DFT results

[PW6B95-D3(BJ)//ωB97X-D3(BJ)] product complex for the gas-phase ligand-exchange reaction HfF4 + AlCl3 → HfClF3 + AlCl2F, singlet (remark: not checked against measurements): ΔH(298 K) relative to separated reactants = -151.9 kJ mol⁻¹
[GGA-PBEsol] cadmium-doped HfO2 in the polar Pca2_1 phase, Cd on 6.25% of cation sites with compensating V_O on 3.12% of O sites, stress-free, one quasi-random Hf30Cd2O62 cell (remark: not checked against measurements): mean optical dielectric constant = 5.10